| crystal | symmetry | method | maximum local magnetic moment [μ_B] | magnetic polarization J [T] | lowest energy among non-FM spin configurations, referenced to FM [meV per magnetic atom] |
|---|---|---|---|---|---|
| CaMnTe₂ | No. 129 | r2SCAN meta-GGA | 4.23 | 0.00 | -339.8 |